Measurements on S (Fddd) find a band gap of 2.5 eV.
Task: estimate the HSE06+D3 result for S (space group Cmme).
Answer: calculated E<sub>gap</sub> 1.87 eV

Q: What does DFT (PBEsol) give for Cu2HgSiSe4 (space group I-42m)?
A: The average volume per atom is 22.1 Å³/atom.

Task: estimate the HSE06 hybrid DFT result for ScAgAl (space group Amm2).
Answer: average volume per atom 19.0 Å³/atom

Task: estimate the PET-OMat-S (machine-learned potential) result for SnGe<sub>2</sub>C (space group R3m).
Answer: lowest zone-center optical phonon frequency (negative if imaginary) 75.25 1/cm

Task: estimate the HSE06 hybrid DFT result for ordered Sn<sub>0.3</sub>Si<sub>0.7</sub> (space group I-4m2) (-3% [110] uniaxial strain).
Answer: strain-induced change in total energy 6.463 meV atom⁻¹ and uniaxial stress σ (positive in tension) -2.791 GPa

Task: estimate the rev-vdW-DF2 result for ordered Cd<sub>0.8</sub>Zn<sub>0.2</sub>S (space group I-4m2).
Answer: effective mass of electrons 0.12 mₑ

Task: estimate the r2SCAN meta-GGA result for BaCa<sub>2</sub>O<sub>3</sub> (space group Immm).
Answer: average volume per atom 16.9 Å³/atom

Q: What does DFT (PBEsol) give for MgHg<sub>3</sub>SeTe<sub>3</sub> (space group R3m) (remark: without LO-TO splitting)?
A: The maximum zone-center phonon frequency (no LO-TO splitting) is 254 1/cm.

Task: estimate the HSE06 hybrid DFT result for ScSbF<sub>6</sub> (space group C2/m).
Answer: calculated E<sub>g</sub> (direct) 5.755 eV

Task: estimate the HSE06 hybrid DFT result for RaCaSe<sub>2</sub> (space group R-3m).
Answer: calculated E<sub>g</sub> (direct) 3.325 eV

Task: estimate the DFT (PBEsol) result for Cu<sub>2</sub>GaBS<sub>4</sub> (space group I-4).
Answer: static ε<sub>r</sub> 10.4

Task: estimate the DFT-LDA result for BiTeF (space group P63mc).
Answer: directional harmonic mean hole mass ⟨1/m<sub>h</sub>*⟩⁻¹ 0.520 mₑ

Q: What does HSE06 hybrid DFT give for Al<sub>2</sub>NP (space group P3m1) (at 4.5 GPa)?
A: The calculated E<sub>gap</sub> is 0.23 eV.

Q: What does MACE-MPA-0 (machine-learned potential) give for Nb<sub>2</sub>VMn<sub>3</sub>Al<sub>6</sub> (space group Imm2)?
A: The average volume per atom is 13.8 Å³/atom.

Q: What does SevenNet-l3i5 (machine-learned potential) give for Ba<sub>4</sub>OSe<sub>3</sub> (space group R-3m)?
A: The enthalpy of formation is -2.09 eV/atom.

Task: estimate the HSE06 hybrid DFT result for chalcopyrite Ga<sub>0.5</sub>Al<sub>0.5</sub>As (remark: doubtful: it includes the strain energy of another functional's geometry).
Answer: enthalpy of formation -0.55 eV/atom